SrMgCu₄ [No. 216] was studied in DFT-r2SCAN, where its EFG Vzz (Sr) equals 0.00 ×10²¹ V/m², its EFG Vzz (Mg) equals 0.00 ×10²¹ V/m², its EFG Vzz (Cu) equals -3.94 ×10²¹ V/m², its electric field gradient asymmetry η at the copper nucleus equals 0.00, its Cu NQCC (absolute value) equals 21.0 MHz and its highest nuclear quadrupole resonance frequency of copper equals 10.5 MHz. Co₂Sc₃B₂N₃ [No. 139] was studied in DFT-r2SCAN, where its bulk modulus (K) equals 225 GPa. AgZnGaTe₃ [No. 8] was studied in GW (G0W0@r2SCAN), where its theoretical minimum direct band gap equals 1.11 eV, its quasiparticle weight at the valence band maximum equals 0.75, its quasiparticle renormalization factor Z at the CBM equals 0.77, its theoretical band gap including spin-orbit coupling equals 1.00 eV and its theoretical smallest direct gap including spin–orbit coupling (SOC) equals 1.00 eV. Within DFT-r2SCAN, Ca₃Ga₂Al₄ [No. 12] is found to have an intensity reflection coefficient at 450 nm of 58 %, an intensity reflection coefficient at 550 nm of 58 %, an intensity reflection coefficient at 633 nm of 58 % and an intensity reflection coefficient at 650 nm of 58 %. Within r2SCAN+rVV10, Nb₂AsS₁₀ [No. 18] is found to have a barycentre of the filled part of the S 3p band referenced to the valence band edge Ev of -3.70 eV. Within r2SCAN+rVV10, Ba₃CaLa₂Te₆ [No. 12] is found to have a modulus of rigidity (G) of 23.2 GPa, an E of 58.8 GPa, a Poisson ratio (ν) of 0.27, a density ρ of 5.52 g/cm³, a bulk modulus (K) of 42.3 GPa and an elastic anisotropy index Aᵁ of 2.2. Ca₃AgHf₃F₂₀ [No. 176] was studied in DFT-r2SCAN, where its energy above the ground-state hull equals 13 meV/atom, its cohesive energy of the solid equals 5.53 eV atom⁻¹ and its density ρ equals 4.64 g/cm³. Within DFT-r2SCAN, Ba₄In₂O [No. 141] is found to have a C11 of 56.3 GPa, a C12 of 21.1 GPa, a C13 of 20.9 GPa, a C33 of 51.8 GPa, a C44 of 15.9 GPa and a C66 of 24.0 GPa.